compound  system  functional  remark  result
clean Mo(110)  surface Mo atom (bonded to 10 Mo, and to N of the adsorbate; 0.1 Å above the adsorbate-free surface's top heavy atom) beside intact adsorbed SiH3(NMe2), θ = 0.89 nm⁻²  RPBE ΔSCF on r²SCAN+rVV10 geometries  its lab check passed, but had no case like this; at best metastable, as a reacted form is lower  core-level Mo 3d5/2 binding energy (from the Fermi level, calibrated to one measured line) 227.82 eV; core-level Mo 3d5/2 binding-energy shift (relative to the substrate's own line) -0.08 eV
a-InGaZnO4 with OH coverage of 6.9 nm⁻²  Mo atom (in a molecule with no bond to the surface; bonded to 6 C) of intact adsorbed Mo(CO)6, θ = 0.86 nm⁻²  r²SCAN ΔSCF on r²SCAN+rVV10 geometries  its lab check passed, but had no case like this; one small patch, and a learned potential made the glass; the surface is metastable, as it has a lower form; its calibration, in a metal, may not carry over; less sure for a transition metal in a compound  core-level Mo 3d5/2 binding energy (from the vacuum level of the adsorbate-free surface, calibrated to one measured line) 233.68 eV
sandwich of non-crystalline Al2O3 between molybdenum (110) slabs enriched in oxygen by 6.2 atoms per nm²  Mo atom (bonded to 3 O at 2.18 to 2.40 Å and 7 Mo at 2.63 to 3.29 Å; 3.1 Å from the defect's centre; in the electrode's outer plane) at La on Mo's site (0.6 Å outside the electrode's outer plane) in a stack  PBEsol ΔSCF on r²SCAN geometries  atoms' shifts narrowly missed their lab check; one small model of the interface; the stack has a lower, rebuilt form  core-level Mo 3d5/2 binding energy (from the Fermi level, calibrated to one measured line) 228.20 eV; core-level Mo 3d binding-energy shift (relative to the mean line inside the electrode without the defect) 0.08 eV; initial-state part of the Mo 3d shift (relative to the mean line inside the electrode without the defect) 0.25 eV; final-state (screening) part of the Mo 3d shift (relative to the mean line inside the electrode without the defect) -0.17 eV
GaN(10-10) with coadsorbed NH2 and H, one on each first-layer Ga and N atom, respectively  Mo atom (bonded to 2 O and 2 Cl, and to 2 N of the surface) of intact adsorbed MoO2Cl2, θ = 1.01 nm⁻²  r²SCAN ΔSCF on r²SCAN+rVV10 geometries  its lab check passed, but had no case like this; its calibration, in a metal, may not carry over; less sure, as electrons probably drifted into a level that the hole pulls down; functionals disagree widely; less sure for a transition metal in a compound  core-level Mo 3d5/2 binding energy (from the vacuum level of the adsorbate-free surface, calibrated to one measured line) 236.23 eV
bare InP (110) substrate  Mo atom (bonded to 2 O and 2 Cl, and to P of the surface) of intact adsorbed MoO2Cl2, θ = 0.68 nm⁻²  PBEsol ΔSCF on r²SCAN+rVV10 geometries  its lab check passed, but had no case like this; its calibration, in a metal, may not carry over; less sure, as electrons probably drifted into a level that the hole pulls down; functionals disagree widely; less sure for a transition metal in a compound  core-level Mo 3d5/2 binding energy (from the vacuum level of the adsorbate-free surface, calibrated to one measured line) 235.87 eV
hydroxylated wurtzite ZnO(10-10) slab with surface densities of 3.0 terminal OH, 3.0 bridging OH and 3.0 H2O per nm²  Mo atom (in ClMoO2; bonded to 2 O and Cl, and to O of the surface) of reacted MoO2Cl2 (split into ClHMoO3 (with OH from the slab, with no bond to the surface) and Cl (on Zn)), θ = 0.75 nm⁻²  r²SCAN ΔSCF on r²SCAN+rVV10 geometries  its lab check passed, but had no case like this; its calibration, in a metal, may not carry over; other products may be lower; less sure, as electrons probably drifted into a level that the hole pulls down; functionals disagree widely; less sure for a transition metal in a compound  core-level Mo 3d5/2 binding energy (from the vacuum level of the adsorbate-free surface, calibrated to one measured line) 237.23 eV
HfO2(001) (monoclinic, fluorinated, bridging F: 7.6 nm⁻²)  Mo atom (bonded to 6 C) of intact adsorbed Mo(CO)6, θ = 0.95 nm⁻²  PBEsol ΔSCF on r²SCAN+rVV10 geometries  its lab check passed, but had no case like this; one of several forms of this termination; the surface is metastable, as it has a lower form; its calibration, in a metal, may not carry over; less sure for a transition metal in a compound  core-level Mo 3d5/2 binding energy (from the vacuum level of the adsorbate-free surface, calibrated to one measured line) 234.84 eV
clean Rh(111)  Mo atom (in Cl2MoO; bonded to O and 2 Cl, and to 2 Rh of the surface) of reacted MoOCl4 (split into Cl2MoO (on Rh) and 2 × Cl (on Rh)), θ = 1.01 nm⁻²  r²SCAN ΔSCF on r²SCAN+rVV10 geometries  its lab check passed, but had no case like this; its calibration, in a metal, may not carry over; other products may be lower; less sure for a transition metal in a compound  core-level Mo 3d5/2 binding energy (from the Fermi level, calibrated to one measured line) 229.32 eV